Simulation summary

## rutile-structured TiO2 with 2 aluminum substituted for titanium and 1 missing oxygen atom per 16 formula units, lowest arrangement found, (001) film at +1% biaxial strain, space group Cm, the ideal rutile cell's axes a ≤ b, single domain at 0 K and fixed strain
DFT-PBEsol results
remark: the same calculation in r2SCAN+rVV10 missed its lab check; the rutile cell can't hold a distortion that may lower it; functionals disagree on whether it's polar; seems to include a switch that may be irreversible; the cell is polar, so this may be a frozen ferroelectric's response; undoped rutile TiO2 comes out much too soft
permittivity between fields of ±1 MV/cm (normal to the film): 283
polarization induced by 1 MV/cm (normal to the film, in the stiffer sense): 9.54 μC/cm²
energy density stored at 1 MV/cm (normal to the film, in the stiffer sense): 4.23 J/cm³

## anatase TiO2:Dy (2 Dy replacing Ti, 1 O vacancy, 8-formula-unit cell), lowest arrangement found, stress-free, space group P1, the ideal anatase cell's axes a ≤ b, single domain at 0 K and fixed strain
DFT (LDA) results
remark: the same calculation in r2SCAN+rVV10 missed its lab check; the anatase cell is probably only metastable; the anatase cell is partly reconstructed
permittivity between fields of ±1 MV/cm (along b): 23.4
polarization induced by 1 MV/cm (along b, in the stiffer sense): 1.93 μC/cm²
energy density stored at 1 MV/cm (along b, in the stiffer sense): 0.95 J/cm³
polarization induced by 1 MV/cm (along b, in the softer sense): 2.03 μC/cm²
energy density stored at 1 MV/cm (along b, in the softer sense): 1.02 J/cm³